Computed values

Within HSE06, a freestanding sheet of SnCdSSe (remark: doubtful) is found to have a valence band maximum below the vacuum level of 4.39 eV.
Ge7Si5 [Cm, #8] was studied in PET-OMat-S (machine-learned potential), where its volume equals 22.2 Å3/atom.